Formula & System & Functional & Remark & Result \\
\hline
gas-phase dissociative ionization e⁻ + ZrCl2(OMe)2 → ZrCl(OMe)2 + Cl⁺ + 2 e⁻ & - & B2GP-PLYP-D3(BJ)//ωB97X-D3(BJ) & not checked against measurements & 0 K thermochemical threshold energy 18.01 eV \\
a free-standing (101) film of 4 cation layers cut from polar orthorhombic (Pca21) ZrO2 & polar axis c, with 3 H2O taken up on each face and 1 × (H⁺ taken off on the positive face and H⁺ added on the negative face) per 37 Å² cell & r2SCAN+rVV10 & not checked against measurements & polar displacement in the middle of the film as a fraction of the bulk value, along the bulk displacement direction 117 %; in-plane cation–anion polar displacement magnitude δ$_∥$ at the film center 0.241 angstrom; cation off-centring towards the positive face, measured relative to the anions at the film centre 0.236 angstrom \\